Simulation summary

TASK predicts that a regular Ge-Ge bond near the interface of GeO2 on Ge(001) (1.1 Å into the Ge from interface 1) (remark: one site in one model; shallow levels aren't counted) has a stable charge state throughout the Ge band gap of 0.00 e.